At the PBE+D3(BJ) level, a 2D sheet of VS2 [#164] (2 monolayers) shows a work function of 5.53 eV. In experiments on Ag (phase not stated), the work function is 4.26 eV (relatively uncertain, photoemission). At the GGA-PBEsol level, a hcp Ag(11-20) slab [#194] (4.3 Å slab) shows a work function of 4.41 eV.